Simulation summary

crystal & space group & case & method & remark & E$_{surf}$ [J/m^2] \\
\hline
intermetallic Y$_{4}$ZnAl$_{3}$ & #123 & (110) face, thickness t = 12.4 Å & PET-OMAD-S (machine-learned potential) & - & 1.13 \\
intermetallic Nb$_{2}$Fe & #139 & (100) face, thickness t = 7.8 Å & HSE06 hybrid DFT & doubtful: it includes the strain energy of another functional's geometry & 2.41 \\
intermetallic La$_{4}$Pd$_{2}$Sn$_{5}$ & #12 & (110) face, thickness t = 12.9 Å & vdW-DF-C09 & doubtful: it includes the strain energy of another functional's geometry & 1.36 \\
yttrium iron fluoride (YFeF$_{6}$) & #12 & (100) face, thickness t = 13.1 Å & DFT (PBEsol) & - & 0.87 \\
rubidium potassium iodide (Rb$_{4}$KI$_{5}$) & #139 & (001) face, thickness t = 18.1 Å & DFT (PBEsol) & - & 0.09 \\
Ta2Co & I4/mcm & (100) surface, 9.1 Å film & r2SCAN meta-GGA & - & 3.18 \\
PdNiAuIn2 & P3m1 & (11-20) surface, 6.6 Å film & MACE-MPA-0 (machine-learned potential) & - & 0.77 \\
PdCo2NiGe2 & P3m1 & (11-20) surface, 8.0 Å film & optB86b-vdW & doubtful: it includes the strain energy of another functional's geometry & 1.74 \\
CaPdAs2 & Cmcm & (001) surface, 9.3 Å film & HSE03 & doubtful: it includes the strain energy of another functional's geometry & 0.64 \\
hafnium titanium nitride (HfTi$_{7}$N$_{4}$) & #44 & (010) face, thickness t = 10.4 Å & HSE06 hybrid DFT & doubtful: it includes the strain energy of another functional's geometry & 2.46 \\
indium palladium antimonide (InPd$_{4}$Sb$_{3}$) & #44 & (010) face, thickness t = 11.2 Å & r2SCAN+rVV10 & - & 1.34 \\
intermetallic CaIrGaSn & #36 & (110) face, thickness t = 11.8 Å & HSE06 hybrid DFT & doubtful: it includes the strain energy of another functional's geometry & 1.21 \\
barium lutetium tungsten oxide (Ba$_{2}$LuWO$_{6}$) & #225 & (110) face, thickness t = 5.9 Å & PET-OMat-S (machine-learned potential) & - & 1.08 \\
Hg3Zn2Te5 & Imm2 & (100) surface, 8.9 Å film & r2SCAN meta-GGA & - & 0.20 \\
intermetallic SrCaAuAg & #216 & (110) face, thickness t = 10.5 Å & HSE06 hybrid DFT & doubtful: it includes the strain energy of another functional's geometry & 0.47 \\
vanadium molybdenum boride (VMo$_{2}$B$_{2}$) & #127 & (101) face, thickness t = 9.6 Å & r2SCAN+SOC & doubtful: it includes the strain energy of another functional's geometry & 3.65 \\
intermetallic Ta$_{2}$NbAl$_{2}$ & #127 & (101) face, thickness t = 12.4 Å & DFT-LDA & doubtful: it includes the strain energy of another functional's geometry & 2.76 \\
lanthanum ruthenium cobalt boride (LaRuCoB$_{2}$) & #119 & (100) face, thickness t = 11.3 Å & BLYP & doubtful: it includes the strain energy of another functional's geometry & 1.61 \\
intermetallic LaIrSn$_{3}$ & #107 & (100) face, thickness t = 7.1 Å & PET-OMAD-S (machine-learned potential) & - & 0.79 \\
As4 Cd1 Ge1 In2 & #121 & (100) face, thickness t = 15.1 Å & MACE-MPA-0+D3(BJ) (machine-learned potential) & - & 0.96 \\
Sc5Co & C2/m & (100) surface, 10.1 Å film & HSEsol & doubtful: it includes the strain energy of another functional's geometry & 1.23 \\
Hg5SeTe4 & I-4 & (100) surface, 10.2 Å film & r2SCAN meta-GGA & - & 0.21 \\
Y3Pt2Ni & P21/m & (010) surface, 8.7 Å film & HISS & doubtful: it includes the strain energy of another functional's geometry & 1.36 \\
barium gold phosphide (Ba$_{2}$AuP) & #160 & (11$\bar{2}$0) face, thickness t = 4.6 Å & DFT-LDA & doubtful: it includes the strain energy of another functional's geometry & 0.60 \\